First-principles data

Task: estimate the HSEsol result for a (1 1 0)-oriented surface of Pt5Cu (space group C2/m) (8.0 Å thick layer).
Answer: calculated band gap 0.0 eV

Task: estimate the PET-OMat-S (machine-learned potential) result for a Ti atom occupying a Sc lattice site (Ti_{Sc}) in ScPt2Si2 (space group P4/nmm) (1 out of 8).
Answer: substitutional energy 1.3 eV

Q: What does PET-OMat-S (machine-learned potential) give for GaB4As5 (space group Imm2) (remark: without LO-TO splitting)?
A: The highest phonon wavenumber at q = 0 (without LO–TO splitting) is 662 1/cm.

Q: What does optB88-vdW give for BaGa2Ge2 (space group Cmcm)?
A: The calculated band gap is 0.0 eV.

Q: What does HSE03 give for Nb7Au (space group P4/mmm)?
A: The density of states N(E) averaged over approximately E_F ± 0.4 eV is 0.751 states/eV per atom.

Q: What does GGA-PBEsol give for a neutral P vacancy defect (Vac_{P}) (site 3 of 5) in ordered In0.875Ga0.125P0.625As0.375 (space group P3m1) (48-atom simulation cell, with respect to the elemental phases) (remark: doubtful)?
A: The ΔE_f is 2.3 eV.

Task: estimate the OFR2 result for KMgSbBr2Cl4 (space group C2).
Answer: directionally averaged hole effective mass (harmonic mean) 2.445 m0 and formation energy referenced to the P312 phases of KMgSbCl6 and KMgSbBr6 -1.536 meV atom⁻¹

Q: What does GGA-PBEsol give for Tl substituting for Al in ScFe2Al4 (space group I4/mmm) (1 in 16)?
A: The substitutional energy is 1.6 eV.

Task: estimate the GGA-PBEsol result for MgZr3N (space group Cmcm).
Answer: density of states N(E) averaged over approximately E_F ± 0.4 eV 0.660 states/eV per atom

Q: What does GGA-PBEsol give for Cs2Ni3Te4 (space group Fmmm)?
A: The lowest optical phonon frequency at Γ (imaginary shown as negative) is 40.37 1/cm.

Q: What does PET-OMat-S (machine-learned potential) give for TaNbP4 (space group P1)?
A: The volume is 16 Å^3/atom.

Task: estimate the WC result for a Sb atom occupying a S lattice site (Sb_{S}) in KNa2PO3S (space group Cm) (1 out of 4).
Answer: total spin magnetic moment of the cell 1 μB and largest atomic spin magnetic moment 0.666 μB

Task: estimate the r²SCAN+rVV10 result for LaPdCuSn2 (space group P4/nmm).
Answer: volume 22 Å^3/atom

In the lab, YFeCo3B (P6/mmm) shows an ordered moment of 1.1 μB (for Fe, 300 K, 6i site, neutron diffraction).
Q: What does r²SCAN+rVV10 give for YFeCo3B (space group P6/mmm)?
A: The density of states N(E) averaged over approximately E_F ± 0.4 eV is 0.690 states/eV per atom, the spin polarisation in the vicinity of the Fermi level is -47.33 % and the largest atomic spin magnetic moment is 2.930 μB.

Q: What does DFT-LDA give for a (0 1 0)-oriented surface of TiSi3C4 (space group Cm) (7.8 Å thick layer)?
A: The ionization energy is 5.1 eV.

Q: What does vdW-DF give for a (0 0 1)-oriented surface of BaMgO2 (space group Pnma) (12.0 Å thick layer) (remark: doubtful: it includes the strain energy of another functional's geometry)?
A: The surface energy γ is 1.1 J m⁻².

Task: estimate the sX-LDA result for FrAuSe (space group Cmcm).
Answer: calculated E_g^dir 2.176 eV

Task: estimate the SevenNet-0 (machine-learned potential) result for Ba6Sc3AlO12 (space group Amm2).
Answer: polycrystalline shear modulus in the Voigt-Reuss-Hill approximation 37.77 GPa, Hill-averaged Young's modulus 99.50 GPa, highest zone-center phonon frequency of the computed cell 655.6 1/cm, formation energy referenced to the I4/mmm phases of Ba3Al2O6 and Ba3Sc2O6 -0.538 meV atom⁻¹, Poisson's ratio (Voigt–Reuss–Hill average) 0.317 and polycrystalline longitudinal elastic wave velocity v_l 5.153 km s⁻¹

Task: estimate the GGA-PBEsol result for Ta2NbSe3 (space group R32).
Answer: transverse elastic wave velocity in the polycrystal 2.692 km s⁻¹ and θ_D from elastic constants 346.7 K

Q: What does HSE06 hybrid DFT give for a (1 1 0)-oriented surface of VMnAl2 (space group F-43m) (8.3 Å thick layer) (remark: doubtful)?
A: The largest atomic spin magnetic moment is 3.822 μB.

Q: What does MACE-MPA-0 (machine-learned potential) give for a neutral H interstitial (H_{i}) in PdAl6Ge2 (space group P31m) (27-atom simulation cell, with respect to the elemental phases)?
A: The ΔE_f is 0.2 eV.

Task: estimate the r2SCAN meta-GGA result for Mg3Y3Hg3TlIn2 (space group Imm2).
Answer: density of states N(E) averaged over approximately E_F ± 0.4 eV 0.307 states/eV per atom and formation energy referenced to the F-43m phases of MgYHgTl and MgYHgIn -0.278 meV atom⁻¹

Task: estimate the GGA-PBEsol result for a (1 1 0)-oriented surface of Ti2FeIr (space group P4/mmm) (4.2 Å thick layer).
Answer: ⟨d_NN⟩ 2.422 Å, vertical distance between the film's topmost and bottommost nuclei 2.125 Å and minimum nearest-neighbour distance 2.376 Å

Q: What does r²SCAN+rVV10 give for an Ag atom occupying a Zn lattice site (Ag_{Zn}) in wurtzite zinc monosulfide (space group P63mc) (1 out of 18) (remark: doubtful)?
A: The total spin magnetic moment of the cell is 0.456 μB and the largest atomic spin magnetic moment is 0.081 μB.

Q: What does r2SCAN meta-GGA give for a Mg atom occupying a Sc lattice site (Mg_{Sc}) in ScRh3C (space group Pm-3m) (1 out of 8)?
A: The cell length a is 4.065 Å, the mean distance between the dopant and its 12 nearest neighbours is 2.894 Å and the relative change in volume per atom is -0.332 %.

Task: estimate the r2SCAN meta-GGA result for a neutral Si vacancy defect (Vac_{Si}) in Sr2CuSi (space group R3m) (28-atom supercell).
Answer: average nearest-neighbor outward relaxation at the defect site 0.295 Å and maximum atomic displacement in the host lattice 0.295 Å

Q: What does HSE06 hybrid DFT give for the (100) surface of Ga2BAs2Sb (space group Imm2) (3.9 Å film)?
A: The ⟨d_NN⟩ is 2.183 Å, the vertical distance between the film's topmost and bottommost nuclei is 2.650 Å and the minimum nearest-neighbour distance is 2.027 Å.

Task: estimate the r2SCAN meta-GGA result for Ru substituting for Re in ReSTe (space group I-4m2) (1 in 8).
Answer: cell length a 7.159 Å, lattice parameter c 10.19 Å, mean distance between the dopant and its 3 nearest neighbours 2.373 Å and relative change in volume per atom 0.320 %

Q: What does HSE06 hybrid DFT give for the (100) surface of Co2Pd2Ni5 (space group C2/m) (15.4 Å film) (remark: doubtful: it includes the strain energy of another functional's geometry)?
A: The surface energy γ is 1.6 J m⁻².

Task: estimate the r2SCAN meta-GGA result for a Mn atom occupying a Pd lattice site (Mn_{Pd}) in NbPd2 (space group Immm) (1 out of 18).
Answer: density of states N(E) averaged over approximately E_F ± 0.4 eV 0.613 states/eV per atom, spin polarisation in the vicinity of the Fermi level -5.17 %, total spin magnetic moment of the cell 3.71 μB and largest atomic spin magnetic moment 3.744 μB

Q: What does MS0 give for V substituting for Ag in AgAlO2 (space group P63/mmc) (1 in 8)?
A: The total spin magnetic moment of the cell is 2.063 μB and the largest atomic spin magnetic moment is 1.897 μB.

Q: What does PET-MAD-S 1.6 (machine-learned potential) give for Nb3Mo3AgAl (space group R3)?
A: The elastic tensor component C44 is 100.7 GPa and the Poisson's ratio (Voigt–Reuss–Hill average) is 0.256.